Computed values

Formula	Symmetry	System	Functional	Remark	Result
Ir	Fm-3m	freestanding 0.77-nm-thick (100)-oriented thin film, thickness: 4 atomic layers, top-side adsorbate: ordered N at 6.7 atoms/nm², temperature: 300 K, transport direction: [011]	PBEsol + non-self-consistent spin-orbit coupling on rescaled r2SCAN geometries	not checked against measurements	ballistic conductance per unit width at E − E_F = -0.2 eV 12.4 G₀/nm; ballistic conductance per unit width at E − E_F = -0.1 eV 12.8 G₀/nm; ballistic conductance per unit width at E − E_F = +0.1 eV 11.1 G₀/nm; ballistic conductance per unit width at E − E_F = +0.2 eV 11.1 G₀/nm
NiSi2	Fm-3m	freestanding 0.62-nm-thick (111)-oriented thin film, conduction along [10-1] at 300 K, slab of 6 atomic layers cleaved to leave Si 0.78 Å above the underlying Ni plane on each face, ordered array of 8 N adatoms per nm² on the upper face	DFT-r2SCAN	not checked against measurements; the adsorbed layer is unstable against desorbing as molecules	conductance per unit width in the ballistic limit 3.39 G₀/nm; ballistic conductance per unit cross-sectional area 0.422 ×10¹⁵ S/m²; ratio of ballistic conductance per cross-sectional area to that of the bulk 0.766; σ/σ_bulk (same constant τ) 0.481
W	Im-3m	free-standing 3.01 nm thick (100) film, 19 atomic layers, 300 K, current along [011]	DFT-r2SCAN	not checked against measurements	conductance per unit width in the ballistic limit 25.8 G₀/nm; ballistic conductance per unit cross-sectional area 0.664 ×10¹⁵ S/m²; ratio of ballistic conductance per cross-sectional area to that of the bulk 0.839; σ/σ_bulk (same constant τ) 0.430
TiSi2	Fddd	freestanding 2.98-nm-thick (001)-oriented thin film, a < b < c, 14 atomic layers thick, T = 300 K, transport along [100]	PBEsol on rescaled r2SCAN geometries	not checked against measurements	ballistic conductance per unit width at E − E_F = -0.2 eV 24.8 G₀/nm; ballistic conductance per unit width at E − E_F = -0.1 eV 23.0 G₀/nm; ballistic conductance per unit width at E − E_F = +0.1 eV 20.7 G₀/nm; ballistic conductance per unit width at E − E_F = +0.2 eV 21.4 G₀/nm
NiAl	Pm-3m	freestanding 0.72-nm-thick (100)-oriented thin film, 5 atomic layers, Al-terminated on both sides, T = 300 K, transport along [010]	PBEsol on rescaled r2SCAN geometries	not checked against measurements; a slightly lower magnetic state may exist	conductance per unit width in the ballistic limit 11.7 G₀/nm; ballistic conductance per unit cross-sectional area 1.26 ×10¹⁵ S/m²; ratio of ballistic conductance per cross-sectional area to that of the bulk 1.27; σ/σ_bulk (same constant τ) 1.14
ZrN	Fm-3m	free-standing 1.37 nm thick (100) film, 6 atomic layers, 300 K, current along [011]	PBEsol on rescaled r2SCAN geometries	not checked against measurements	ballistic conductance per unit width at E − E_F = -0.2 eV 16.6 G₀/nm; ballistic conductance per unit width at E − E_F = -0.1 eV 16.5 G₀/nm; ballistic conductance per unit width at E − E_F = +0.1 eV 16.9 G₀/nm; ballistic conductance per unit width at E − E_F = +0.2 eV 17.9 G₀/nm
CoAl	Pm-3m	freestanding 1.2-nm-thick (110)-oriented thin film, thickness: 6 atomic layers, top-side adsorbate: ordered F at 8.9 atoms/nm², temperature: 300 K, transport direction: [1-10]	DFT-PBEsol	not checked against measurements	conductance per unit width in the ballistic limit 5.36 G₀/nm; ballistic conductance per unit cross-sectional area 0.347 ×10¹⁵ S/m²; ratio of ballistic conductance per cross-sectional area to that of the bulk 0.795; σ/σ_bulk (same constant τ) 0.468; fraction of the adsorbate-free film's ballistic conductance along the same lattice direction 0.820
MoSi2	I4/mmm	freestanding 0.68-nm-thick (110)-oriented thin film, thickness: 3 atomic layers, top-side adsorbate: ordered H at 5.6 atoms/nm², temperature: 300 K, transport direction: [1-10]	PBEsol on rescaled r2SCAN geometries	not checked against measurements	conductance per unit width in the ballistic limit 3.34 G₀/nm; ballistic conductance per unit cross-sectional area 0.381 ×10¹⁵ S/m²; ratio of ballistic conductance per cross-sectional area to that of the bulk 3.13; σ/σ_bulk (same constant τ) 2.09; fraction of the adsorbate-free film's ballistic conductance along the same lattice direction 0.586
Al	Fm-3m	freestanding 0.69-nm-thick (111)-oriented thin film, thickness: 3 atomic layers, top-side adsorbate: ordered N at 7.3 atoms/nm², temperature: 300 K, transport direction: [1-21]	DFT-r2SCAN	not checked against measurements	ballistic conductance per unit width at E − E_F = -0.2 eV 8.24 G₀/nm; ballistic conductance per unit width at E − E_F = -0.1 eV 7.86 G₀/nm; ballistic conductance per unit width at E − E_F = +0.1 eV 6.68 G₀/nm; ballistic conductance per unit width at E − E_F = +0.2 eV 7.08 G₀/nm
Ru	P63/mmc	free-standing 3.05 nm thick (10-10) film, 26 atomic layers, both faces Ru-terminated and cut 0.78 Å above the next layer, 300 K, current along [1-210]	PBEsol on rescaled r2SCAN geometries	not checked against measurements; functionals differ widely on its moments	ballistic conductance per unit width at E − E_F = -0.2 eV 51.3 G₀/nm; ballistic conductance per unit width at E − E_F = -0.1 eV 51.1 G₀/nm; ballistic conductance per unit width at E − E_F = +0.1 eV 49.6 G₀/nm; ballistic conductance per unit width at E − E_F = +0.2 eV 51.9 G₀/nm
CoSi	P2_13	freestanding 1.1-nm-thick (100)-oriented thin film, ordered adsorption of 5.2 O atoms per nm² on the upper surface of a film 20 atomic layers thick, both surfaces ending in Co/Si and cut 0.87 Å above the next Co/Si layer, current flow at 300 K along the in-plane <100> direction that conducts better	DFT-r2SCAN	not checked against measurements; magnetic here, unlike the bulk, perhaps spuriously	ballistic conductance per unit width at E − E_F = -0.2 eV 3.13 G₀/nm; ballistic conductance per unit width at E − E_F = -0.1 eV 3.21 G₀/nm; ballistic conductance per unit width at E − E_F = +0.1 eV 2.83 G₀/nm; ballistic conductance per unit width at E − E_F = +0.2 eV 2.21 G₀/nm
Co	Fm-3m	free-standing 0.4 nm thick (111) film, 2 atomic layers, 300 K, current along [1-21]	r2SCAN on rescaled PBEsol geometries	not checked against measurements	conductance per unit width in the ballistic limit 5.48 G₀/nm; ballistic conductance per unit cross-sectional area 1.05 ×10¹⁵ S/m²; ratio of ballistic conductance per cross-sectional area to that of the bulk 0.826; σ/σ_bulk (same constant τ) 0.864; relative contribution of the majority spin channel to the total ballistic conductance 54 %
Ta	Im-3m	free-standing 0.66 nm thick (100) film, 4 atomic layers, 300 K, current along [001]	RPBE on rescaled r2SCAN geometries	not checked against measurements	conductance per unit width in the ballistic limit 6.42 G₀/nm; ballistic conductance per unit cross-sectional area 0.745 ×10¹⁵ S/m²; ratio of ballistic conductance per cross-sectional area to that of the bulk 0.428; σ/σ_bulk (same constant τ) 0.274
TaN	P-6m2	freestanding 1.01-nm-thick (0001)-oriented thin film, 7 atomic layers, Ta-terminated on both sides, T = 300 K, transport along [1-100]	DFT-r2SCAN	not checked against measurements; magnetic here, unlike the bulk, perhaps spuriously; functionals differ widely on its moments; another spin state competes	conductance per unit width in the ballistic limit 6.32 G₀/nm; ballistic conductance per unit cross-sectional area 0.485 ×10¹⁵ S/m²; ratio of ballistic conductance per cross-sectional area to that of the bulk 13.5; σ/σ_bulk (same constant τ) 13.5; relative contribution of the majority spin channel to the total ballistic conductance 19 %
RuSi	Pm-3m	freestanding 0.41-nm-thick (110)-oriented thin film, number of atomic layers: 2, T: 300 K, transport axis: [001]	PBEsol on rescaled r2SCAN geometries	not checked against measurements	conductance per unit width in the ballistic limit 5.25 G₀/nm; ballistic conductance per unit cross-sectional area 0.989 ×10¹⁵ S/m²; ratio of ballistic conductance per cross-sectional area to that of the bulk 2.17; σ/σ_bulk (same constant τ) 0.949
Pt	Fm-3m	freestanding 1.36-nm-thick (111)-oriented thin film, number of atomic layers: 6, T: 300 K, transport axis: [1-21]	PBEsol + non-self-consistent spin-orbit coupling	not checked against measurements	conductance per unit width in the ballistic limit 26.0 G₀/nm; ballistic conductance per unit cross-sectional area 1.48 ×10¹⁵ S/m²; ratio of ballistic conductance per cross-sectional area to that of the bulk 0.836; σ/σ_bulk (same constant τ) 0.750
RuAl	Pm-3m	freestanding 1.05-nm-thick (110)-oriented thin film, thickness: 5 atomic layers, top-side adsorbate: ordered N at 7.9 atoms/nm², temperature: 300 K, transport direction: [001]	RPBE on rescaled r2SCAN geometries	not checked against measurements; functionals differ widely on its moments	conductance per unit width in the ballistic limit 12.1 G₀/nm; ballistic conductance per unit cross-sectional area 0.875 ×10¹⁵ S/m²; ratio of ballistic conductance per cross-sectional area to that of the bulk 0.705; σ/σ_bulk (same constant τ) 0.413; fraction of the adsorbate-free film's ballistic conductance along the same lattice direction 0.782
Mo	Im-3m	freestanding 0.16-nm-thick (100)-oriented thin film, 1 ML, T = 300 K, I ∥ [001]	PBEsol on rescaled r2SCAN geometries	not checked against measurements; the relaxation wasn't fully converged	conductance per unit width in the ballistic limit 4.29 G₀/nm; ballistic conductance per unit cross-sectional area 2.12 ×10¹⁵ S/m²; ratio of ballistic conductance per cross-sectional area to that of the bulk 1.62; σ/σ_bulk (same constant τ) 0.952; relative contribution of the majority spin channel to the total ballistic conductance 71 %
CoSi2	Fm-3m	free-standing 3.1 nm thick (100) film, 23 atomic layers, both faces Si-terminated, 300 K, current along [001]	DFT-r2SCAN	not checked against measurements	conductance per unit width in the ballistic limit 31.0 G₀/nm; ballistic conductance per unit cross-sectional area 0.774 ×10¹⁵ S/m²; ratio of ballistic conductance per cross-sectional area to that of the bulk 0.977; σ/σ_bulk (same constant τ) 0.878
MoP	P-6m2	free-standing 0.65 nm thick (11-20) film, 4 atomic layers, 300 K, current along [0001]	DFT-r2SCAN	not checked against measurements	conductance per unit width in the ballistic limit 4.86 G₀/nm; ballistic conductance per unit cross-sectional area 0.582 ×10¹⁵ S/m²; ratio of ballistic conductance per cross-sectional area to that of the bulk 0.792; σ/σ_bulk (same constant τ) 0.395
RhAl	Pm-3m	freestanding 4-nm-thick (110)-oriented thin film, number of atomic layers: 19, T: 300 K, transport axis: [001]	PBEsol + non-self-consistent spin-orbit coupling on rescaled r2SCAN geometries	not checked against measurements	conductance per unit width in the ballistic limit 24.9 G₀/nm; ballistic conductance per unit cross-sectional area 0.483 ×10¹⁵ S/m²; ratio of ballistic conductance per cross-sectional area to that of the bulk 1.01; σ/σ_bulk (same constant τ) 0.866
TiSi	Pnma	freestanding 0.54-nm-thick (010)-oriented thin film, number of atomic layers: 3, T: 300 K, transport axis: [001]	DFT-r2SCAN	not checked against measurements	conductance per unit width in the ballistic limit 2.17 G₀/nm; ballistic conductance per unit cross-sectional area 0.309 ×10¹⁵ S/m²; ratio of ballistic conductance per cross-sectional area to that of the bulk 1.33; σ/σ_bulk (same constant τ) 0.989
Pd2Si	P-62m	freestanding 0.56-nm-thick (10-10)-oriented thin film, atomic layers: 7, termination: Pd on Si (both faces), unrelaxed first interlayer spacing: 0.34 Å, temperature: 300 K, current direction: [0001]	DFT-r2SCAN	not checked against measurements	ballistic conductance per unit width at E − E_F = -0.2 eV 3.35 G₀/nm; ballistic conductance per unit width at E − E_F = -0.1 eV 3.25 G₀/nm; ballistic conductance per unit width at E − E_F = +0.1 eV 2.33 G₀/nm; ballistic conductance per unit width at E − E_F = +0.2 eV 2.25 G₀/nm
Rh	Fm-3m	free-standing 0.76 nm thick (100) film, 4 atomic layers, 300 K, current along [011]	DFT-r2SCAN	not checked against measurements; magnetic here, unlike the bulk, perhaps spuriously; functionals differ widely on its moments	conductance per unit width in the ballistic limit 17.0 G₀/nm; ballistic conductance per unit cross-sectional area 1.73 ×10¹⁵ S/m²; ratio of ballistic conductance per cross-sectional area to that of the bulk 0.749; σ/σ_bulk (same constant τ) 0.564; relative contribution of the majority spin channel to the total ballistic conductance 39 %
TaAs	I4_1md	freestanding 0.67-nm-thick (112)-oriented thin film, thickness: 6 atomic layers, surfaces: nonequivalent, top termination: Ta, temperature: 300 K, current direction: [1-10]	PBEsol + non-self-consistent spin-orbit coupling on rescaled r2SCAN geometries	not checked against measurements; functionals differ widely on its moments; very sensitive to the Fermi level	conductance per unit width in the ballistic limit 2.36 G₀/nm; ballistic conductance per unit cross-sectional area 0.273 ×10¹⁵ S/m²; ratio of ballistic conductance per cross-sectional area to that of the bulk 7.62; σ/σ_bulk (same constant τ) 3.37
NiSi	Pnma	freestanding 1.17-nm-thick (010)-oriented thin film, thickness: 7 atomic layers, top-side adsorbate: ordered F at 3.5 atoms/nm², temperature: 300 K, transport direction: [100]	DFT-r2SCAN	not checked against measurements	ballistic conductance per unit width at E − E_F = -0.2 eV 7.07 G₀/nm; ballistic conductance per unit width at E − E_F = -0.1 eV 7.69 G₀/nm; ballistic conductance per unit width at E − E_F = +0.1 eV 8.90 G₀/nm; ballistic conductance per unit width at E − E_F = +0.2 eV 8.52 G₀/nm
Nb	Im-3m	freestanding 0.67-nm-thick (111)-oriented thin film, number of atomic layers: 7, T: 300 K, transport axis: [1-21]	RPBE on rescaled r2SCAN geometries	not checked against measurements; functionals differ widely on its moments	conductance per unit width in the ballistic limit 5.89 G₀/nm; ballistic conductance per unit cross-sectional area 0.676 ×10¹⁵ S/m²; ratio of ballistic conductance per cross-sectional area to that of the bulk 0.366; σ/σ_bulk (same constant τ) 0.210
CuAl2	I4/mcm	freestanding 0.57-nm-thick (110)-oriented thin film, [1-1-1] transport at 300 K, 5-atomic-layer slab with two Al-terminated surfaces, each cleaved 1.35 Å above the underlying Al layer, top side carrying an ordered F adlayer of 4.9 × 10¹⁴ atoms/cm²	RPBE on rescaled r2SCAN geometries	not checked against measurements	conductance per unit width in the ballistic limit 4.93 G₀/nm; ballistic conductance per unit cross-sectional area 0.663 ×10¹⁵ S/m²; ratio of ballistic conductance per cross-sectional area to that of the bulk 0.682; σ/σ_bulk (same constant τ) 0.420; fraction of the adsorbate-free film's ballistic conductance along the same lattice direction 0.633
Al3Sc	Pm-3m	freestanding 1.18-nm-thick (111)-oriented thin film, thickness: 5 atomic layers, top-side adsorbate: ordered O at 3.5 atoms/nm², temperature: 300 K, transport direction: [10-1]	PBEsol on rescaled r2SCAN geometries	not checked against measurements	ballistic conductance per unit width at E − E_F = -0.2 eV 5.97 G₀/nm; ballistic conductance per unit width at E − E_F = -0.1 eV 5.64 G₀/nm; ballistic conductance per unit width at E − E_F = +0.1 eV 5.41 G₀/nm; ballistic conductance per unit width at E − E_F = +0.2 eV 5.13 G₀/nm
Ag	Fm-3m	freestanding 0.44-nm-thick (110)-oriented thin film, number of atomic layers: 3, T: 300 K, transport axis: [001]	PBEsol + non-self-consistent spin-orbit coupling on rescaled r2SCAN geometries	not checked against measurements	ballistic conductance per unit width at E − E_F = -0.2 eV 4.98 G₀/nm; ballistic conductance per unit width at E − E_F = -0.1 eV 5.12 G₀/nm; ballistic conductance per unit width at E − E_F = +0.1 eV 5.34 G₀/nm; ballistic conductance per unit width at E − E_F = +0.2 eV 5.45 G₀/nm
WC	P-6m2	freestanding 4.12-nm-thick (0001)-oriented thin film, 29 atomic layers, W-terminated on both sides, T = 300 K, transport along [1-100]	DFT-r2SCAN	not checked against measurements	conductance per unit width in the ballistic limit 15.5 G₀/nm; ballistic conductance per unit cross-sectional area 0.292 ×10¹⁵ S/m²; ratio of ballistic conductance per cross-sectional area to that of the bulk 1.10; σ/σ_bulk (same constant τ) 1.08
NbSi2	P6_222	freestanding 0.88-nm-thick (0001)-oriented thin film, number of atomic layers: 4, T: 300 K, transport axis: [10-10]	PBEsol on rescaled r2SCAN geometries	not checked against measurements	ballistic conductance per unit width at E − E_F = -0.2 eV 5.89 G₀/nm; ballistic conductance per unit width at E − E_F = -0.1 eV 6.74 G₀/nm; ballistic conductance per unit width at E − E_F = +0.1 eV 6.84 G₀/nm; ballistic conductance per unit width at E − E_F = +0.2 eV 5.83 G₀/nm